Computed values

[DFT (PBEsol)] Cu diffusion along the (11-23)[1-100] symmetric tilt grain boundary in hcp Ru (remark: the same calculation in r2SCAN missed its lab check): segregation energy relative to the most stable site in bulk Ru (negative = favourable) = -0.67 eV